CaCdSi2O6 (space group C2/c) by B3LYP → calculated maximum gap around the Fermi energy 5.716 eV, calculated E_gap (HOMO-LUMO) 5.716 eV
Hf3ZrSe5S3, sheet by PBE → effective mass of electrons 0.34 m0
orthorhombic Ge4 Pb2 Si1 Sn1 (space group Amm2, No. 38) by r2SCAN → average volume per atom 28.2 Å^3/atom
AuAl, (100) film, about 13 Å thick by PBE → density of electronic states g(E) within roughly 0.2 eV on either side of the Fermi level 0.273 states/eV per atom
GeSiO4 (space group C2) by PBE → average volume per atom 15.8 Å^3/atom
zinc-blende SiGe (space group F-43m), neutral Si vacancy, 32-atom cell, Si-rich by PET-MAD-S 1.6 (machine-learned potential) → formation energy 3.00 eV
monoclinic KO₃Cl (010) surface (space group P2₁/m, No. 11), 11.2 Å thick film by PBEsol+D3(BJ) → surface formation energy 0.41 J m-2
trigonal Cd3 S1 Se1 Te1 (space group P3m1, No. 156) by revPBE (remark: doubtful: it includes the strain energy of another functional's geometry) → heat of formation -0.50 eV per atom
rhombohedral Al1 In1 Mg1 O4 (112̄0) surface (space group R3m, No. 160), 8.3 Å thick film by r2SCAN → VBM depth below vacuum 5.92 eV
S2 W1, neutral vacant S site in a sheet, cell size N_atoms = 36 by LDA → conduction band minimum below the vacuum level 4.58 eV
tetragonal Al2 As5 Ga2 In1 (100) surface (space group I4̄m2, No. 119), 6.1 Å thick film by PET-OMAD-S (machine-learned potential) → surface formation energy 0.68 J m-2
cubic Ca1 O6 Sr1 Ti2 (space group Fm3̄m, No. 225) by PBEsol+U → shear modulus (VRH average) 117.1 GPa, Young's modulus E in the Hill approximation 288.7 GPa
rhombohedral Ge1 Si4 Sn3 (space group R3m, No. 160), neutral Si antisite on the Ge site, cell size N_atoms = 32 by PBE → density of electronic states g(E) within roughly 0.4 eV on either side of the Fermi level 0.144 states/eV per atom
C3 Si2, (001)-oriented film, around 8 Å in thickness by PBE → electron work function 5.39 eV
Fe2S3 (space group R-3c), (0001) surface, 6.9 Å film by PBEsol (remark: doubtful) → electron work function 4.85 eV
monoclinic Ni1 Pd1 (space group C2/m, No. 12) by MACE-MPA-0 (machine-learned potential) → heat of formation 0.03 eV per atom